| crystal | symmetry | case | functional | remark | result |
|---|---|---|---|---|---|
| CuAu-type NaBi | - | (110) slab, d_slab = 12.2 Å | GGA-PBE | - | mean density of states in a window of roughly ±0.2 eV centred on EF 0.616 states/eV per atom |
| Mn₂IrPt | #12 | (001) slab, d_slab = 4.3 Å | revPBE | not the ground state | mean density of states in a window of roughly ±0.2 eV centred on EF 1.121 states/eV per atom; spin polarization near EF 34.42 %; largest local spin magnetic moment μ_spin 3.527 μ_B |
| PtNiGe₂ | #31 | (100) slab, d_slab = 3.6 Å | r²SCAN | - | mean density of states in a window of roughly ±0.2 eV centred on EF 0.444 states/eV per atom |
| Cu₂NCl | #5 | - | revPBE | doubtful | mean density of states in a window of roughly ±0.2 eV centred on EF 0.186 states/eV per atom |
| Mg₃Au | #194 | (0001) slab, d_slab = 12.8 Å | GGA-PBEsol | - | mean density of states in a window of roughly ±0.2 eV centred on EF 0.343 states/eV per atom |
| AlB2-type ScB₂ | - | (11-20) slab, d_slab = 10.9 Å | GGA-PBEsol | - | mean density of states in a window of roughly ±0.2 eV centred on EF 0.378 states/eV per atom |
| Si₃CGe₂ | #156 | (11-20) slab, d_slab = 7.3 Å | GGA-PBE | - | mean density of states in a window of roughly ±0.2 eV centred on EF 0.225 states/eV per atom |
| Hf₂MnCo | #123 | (110) slab, d_slab = 8.8 Å | LDA | doubtful | mean density of states in a window of roughly ±0.2 eV centred on EF 1.249 states/eV per atom |
| NiAg | - | (110)-oriented film, thickness ~8 Å, Au replacing the outermost Ag atoms | GGA-PBE | - | mean density of states in a window of roughly ±0.2 eV centred on EF 1.401 states/eV per atom; spin polarization near EF -71.60 %; largest local spin magnetic moment μ_spin 0.481 μ_B |
| Ge₂Al₂S₅ | #164 | ultrathin sheet, 2-layer-thick film | rev-vdW-DF2 | doubtful: the average over energy may be far from the value at the Fermi level itself, and can even change the other way | mean density of states in a window of roughly ±0.2 eV centred on EF 0.034 states/eV per atom |
| fcc Ti | - | (110) slab, d_slab = 4.3 Å | r²SCAN | - | mean density of states in a window of roughly ±0.2 eV centred on EF 0.943 states/eV per atom |
| HfZrC₂ | #166 | (11-20) slab, d_slab = 9.9 Å | LDA | - | mean density of states in a window of roughly ±0.2 eV centred on EF 0.341 states/eV per atom |
| Ta₂NbC₃ | #164 | (10-10) slab, d_slab = 10.9 Å | GGA-PBEsol | - | mean density of states in a window of roughly ±0.2 eV centred on EF 0.417 states/eV per atom |
| MoNi₄ | #87 | - | vdW-DF2 | - | mean density of states in a window of roughly ±0.2 eV centred on EF 1.145 states/eV per atom |
| HfLiGa | #187 | (11-20) slab, d_slab = 11.0 Å | GGA-PBEsol | - | mean density of states in a window of roughly ±0.2 eV centred on EF 0.986 states/eV per atom |
| RuNiGe₂ | #4 | (100) slab, d_slab = 14.3 Å | GGA-PBEsol | - | mean density of states in a window of roughly ±0.2 eV centred on EF 0.469 states/eV per atom |
| FeRu | #123 | - | LDA | doubtful | mean density of states in a window of roughly ±0.2 eV centred on EF 1.338 states/eV per atom; Fermi-surface average of vF 4.484 10⁵ m/s |
| B2 RuAl | Pm-3m | (110) surface, 8.4 Å film | r²SCAN | - | mean density of states in a window of roughly ±0.2 eV centred on EF 0.783 states/eV per atom |
| HfTiGe₂Si₂ | #22 | (110) slab, d_slab = 8.7 Å | GGA-PBE | - | mean density of states in a window of roughly ±0.2 eV centred on EF 0.538 states/eV per atom |
| zinc-blende GaBi | - | - | GGA-PBE | - | mean density of states in a window of roughly ±0.2 eV centred on EF 0.092 states/eV per atom |
| γ-CuTi-type TiAg | - | (100) slab, d_slab = 4.3 Å | GGA-PBEsol | - | mean density of states in a window of roughly ±0.2 eV centred on EF 1.394 states/eV per atom |
| GeSi₂C₂Sn | #44 | (100) slab, d_slab = 7.8 Å | GGA-PBEsol | - | mean density of states in a window of roughly ±0.2 eV centred on EF 0.164 states/eV per atom |
| B₂CTe | #156 | - | r²SCAN | - | mean density of states in a window of roughly ±0.2 eV centred on EF 0.196 states/eV per atom; Fermi-surface average of vF 6.549 10⁵ m/s |
| WTiO4 | Pmma | (100) surface, 7.9 Å film | GGA-PBEsol | - | mean density of states in a window of roughly ±0.2 eV centred on EF 0.242 states/eV per atom |